Simulation summary

RPBE//r2SCAN+rVV10 run on Si(100)-(2×1):F with one F per dimer atom, etch step (*Si)2SiF2 + HCl(g) → (*Si)SiClF2 + *SiH (HCl breaking the Si-Si back bond; once the site has reacted with 1 F2), simulation cell of 1.18 nm² (remark: not checked against measurements) finished: initial-state adsorption energy Ead (negative for binding) = 0.21 eV, reaction energy ΔEr (product relative to isolated reactants) = -0.19 eV